crystal	symmetry	theory	result
hexagonal La3NiAl3Ge2	P-62m	DFT-r2SCAN	electrons per atom (filled shells, Al 3p) 2.1; band centre from the Fermi level (filled shells, Al 3p) -2.88 eV; electrons per atom (filled shells, Ge 4s) 1.3; band centre from the Fermi level (filled shells, Ge 4s) -8.33 eV; electrons per atom (filled shells, Ge 4p) 2.8; band centre from the Fermi level (filled shells, Ge 4p) -2.23 eV
monoclinic CmSiS3	P21/c	DFT-r2SCAN	electrons per atom (filled shells, Cm 6d) 1.7; electrons per atom (filled shells, Cm 5f) 7.1; band centre from the valence band top (filled shells, Cm 5f) -3.10 eV; electrons per atom (filled shells, Si 3p) 2.3; electrons per atom (filled shells, S 3p) 4.6; band centre from the valence band top (filled shells, S 3p) -2.66 eV
La3ON2	Immm	DFT-r2SCAN	electrons per atom (filled shells, La 5d) 1.5; band centre from the Fermi level (filled shells, La 5d) -2.84 eV; electrons per atom (filled shells, La 4f) 0.2; band centre from the Fermi level (filled shells, La 4f) -2.66 eV; electrons per atom (filled shells, O 2p) 4.8; band centre from the Fermi level (filled shells, O 2p) -4.73 eV
La2ZrIr4Ga3	P-4m2	DFT-r2SCAN	electrons per atom (filled shells, Ir 5d) 8.0; band centre from the Fermi level (filled shells, Ir 5d) -2.68 eV; electrons per atom (filled shells, Ga 4s) 1.2; band centre from the Fermi level (filled shells, Ga 4s) -7.11 eV; electrons per atom (filled shells, Ga 4p) 2.2; band centre from the Fermi level (filled shells, Ga 4p) -3.17 eV
monoclinic Mg6IrAg3	P21/m	DFT-r2SCAN	electrons per atom (filled shells, Ir 5d) 8.8; band centre from the Fermi level (filled shells, Ir 5d) -2.19 eV; electrons per atom (filled shells, Ag 4d) 9.9; band centre from the Fermi level (filled shells, Ag 4d) -5.39 eV
tetragonal In14GaBi	P4/mmm	DFT-r2SCAN	electrons per atom (filled shells, In 5s) 1.3; band centre from the Fermi level (filled shells, In 5s) -4.47 eV; electrons per atom (filled shells, In 5p) 1.7; band centre from the Fermi level (filled shells, In 5p) -3.66 eV; electrons per atom (filled shells, Ga 4s) 1.4; band centre from the Fermi level (filled shells, Ga 4s) -4.94 eV
orthorhombic Rb3AlSb2	Ibam	r2SCAN+rVV10	electrons per atom (filled shells, Rb 4p) 6.0; band centre from the valence band top (filled shells, Rb 4p) -12.24 eV; electrons per atom (filled shells, Al 3p) 2.0; electrons per atom (filled shells, Sb 5s) 1.6; band centre from the valence band top (filled shells, Sb 5s) -8.27 eV; electrons per atom (filled shells, Sb 5p) 4.3
orthorhombic Sc2CoNiAl	Imm2	DFT-r2SCAN	electrons per atom (filled shells, Al 3p) 2.6; band centre from the Fermi level (filled shells, Al 3p) -2.85 eV
La2InGe2	P4/mbm	DFT-r2SCAN	electrons per atom (filled shells, In 5p) 1.8; band centre from the Fermi level (filled shells, In 5p) -2.34 eV; electrons per atom (filled shells, Ge 4s) 1.3; band centre from the Fermi level (filled shells, Ge 4s) -8.31 eV; electrons per atom (filled shells, Ge 4p) 2.8; band centre from the Fermi level (filled shells, Ge 4p) -2.33 eV
LaMgAl	P-62m	DFT-r2SCAN	electrons per atom (filled shells, La 5d) 2.3; band centre from the Fermi level (filled shells, La 5d) -1.61 eV; electrons per atom (filled shells, La 4f) 0.1; band centre from the Fermi level (filled shells, La 4f) -1.02 eV; electrons per atom (filled shells, Al 3p) 2.8; band centre from the Fermi level (filled shells, Al 3p) -1.46 eV
trigonal CoRh2	P-3m1	DFT-r2SCAN	electrons per atom (filled shells, Co 3d) 7.7; band centre from the Fermi level (filled shells, Co 3d) -2.89 eV; electrons per atom (filled shells, Rh 4d) 8.2; band centre from the Fermi level (filled shells, Rh 4d) -3.14 eV
CuAu-ordered In0.5Ga0.5P	-	DFT-r2SCAN	electrons per atom (filled shells, In 5s) 1.0; band centre from the valence band top (filled shells, In 5s) -6.09 eV; electrons per atom (filled shells, In 5p) 1.7; electrons per atom (filled shells, Ga 4s) 1.0; band centre from the valence band top (filled shells, Ga 4s) -7.19 eV; electrons per atom (filled shells, Ga 4p) 1.8
La8RuRh2Ir	P2/m	DFT-r2SCAN	electrons per atom (filled shells, Rh 4d) 8.3; band centre from the Fermi level (filled shells, Rh 4d) -2.86 eV; electrons per atom (filled shells, Ir 5d) 8.0; band centre from the Fermi level (filled shells, Ir 5d) -3.00 eV
orthorhombic Y2AlGe2	Immm	DFT-r2SCAN	electrons per atom (filled shells, Y 4d) 2.1; band centre from the Fermi level (filled shells, Y 4d) -1.96 eV; electrons per atom (filled shells, Al 3p) 2.1; band centre from the Fermi level (filled shells, Al 3p) -3.32 eV; electrons per atom (filled shells, Ge 4s) 1.3; band centre from the Fermi level (filled shells, Ge 4s) -8.68 eV
hexagonal Mg6PtGa2	P-62m	DFT-r2SCAN	electrons per atom (filled shells, Pt 5d) 9.5; band centre from the Fermi level (filled shells, Pt 5d) -3.46 eV; electrons per atom (filled shells, Ga 4s) 1.7; band centre from the Fermi level (filled shells, Ga 4s) -6.10 eV; electrons per atom (filled shells, Ga 4p) 3.3; band centre from the Fermi level (filled shells, Ga 4p) -2.49 eV
orthorhombic lanthanum selenite	Pnma	DFT-r2SCAN	electrons per atom (filled shells, La 5d) 1.1; band centre from the valence band top (filled shells, La 5d) -3.31 eV; electrons per atom (filled shells, La 4f) 0.2; band centre from the valence band top (filled shells, La 4f) -2.27 eV; electrons per atom (filled shells, Se 4p) 2.1; band centre from the valence band top (filled shells, Se 4p) -4.84 eV